Computed values

formula; space group; theory; shear modulus μ [GPa]; Young's modulus of elasticity [GPa]; Poisson coefficient; ρ [g cm⁻³]; B [GPa]; Ranganathan–Ostoja-Starzewski anisotropy index
AlRhSr2; R3m; r2SCAN+rVV10; 9.2; 25.0; 0.36; 3.87; 26.6; 2.5
Ag4Ba2Ga3Ge; P-4m2; r2SCAN meta-GGA; 14.6; 40.4; 0.38; 6.99; 55.9; 1.6
C3N6Y2; R-3c; r2SCAN meta-GGA; 22.2; 60.9; 0.37; 2.77; 67.3; 3.0
Zn2TeSe; P-4m2; r2SCAN+rVV10; 27.1; 70.5; 0.30; 5.56; 59.1; 0.75